Simulation summary

[r²SCAN+rVV10] MeSO3H adsorbed on Si(100)-(2×1), with one Cl on each dimer atom, coverage 0.85 × 10¹⁴ cm⁻², molecular state: d_min(O_ads···Cl_surf), nonbonded = 3.16 Å, largest Δd(S-O) on adsorption = 0.010 Å